{"compound": "CdCo₃O₄", "space_group": "Pm, No. 6", "method": "CHGNet 0.3.0 (machine-learned potential)", "remark": "not the ground state", "Hill shear modulus [GPa]": 17.72, "VRH-averaged elastic modulus E [GPa]": 49.93, "νH": 0.409, "longitudinal wave speed cL in a polycrystal [km s⁻¹]": 4.580, "transverse sound velocity vt of the polycrystalline aggregate [km s⁻¹]": 1.797, "elastic Debye temperature θD [K]": 255.5}
{"compound": "BaSrMgReO6", "space_group": "F-43m", "method": "PET-OMat-S (machine-learned potential)", "Hill shear modulus [GPa]": 68.48, "VRH-averaged elastic modulus E [GPa]": 174.3, "elastic stiffness coefficient c11 [GPa]": 203.4, "elastic stiffness coefficient c12 [GPa]": 90.12, "elastic stiffness coefficient c44 [GPa]": 77.75, "νH": 0.273}
{"compound": "P4O3S3", "space_group": "C2", "method": "MACE-MPA-0+D3(BJ) (machine-learned potential)", "Hill shear modulus [GPa]": 9.48, "VRH-averaged elastic modulus E [GPa]": 24.76, "νH": 0.306}
{"compound": "In₅AlN₆", "space_group": "P3m1, No. 156", "method": "PET-OMAD-S (machine-learned potential)", "Hill shear modulus [GPa]": 53.02, "VRH-averaged elastic modulus E [GPa]": 141.3, "elastic stiffness coefficient c11 [GPa]": 212.1, "elastic stiffness coefficient c12 [GPa]": 109.1, "elastic stiffness coefficient c13 [GPa]": 93.95, "elastic stiffness coefficient c33 [GPa]": 248.2}